Compound  Case  Theory  Remark  Isotropic C-13 hyperfine coupling of the atom with the most spin at charge state -1 [MHz]
C_i near the SiO2/4H-SiC(1-100) interface  0.1 Å into the amorphous SiO2 from interface 1, bonded to 1 C + 1 O + 1 Si at charge +2, bonded to 1 C + 3 Si at charge -2  HSE06 hybrid DFT  one site in one model; this method missed its lab check  78.4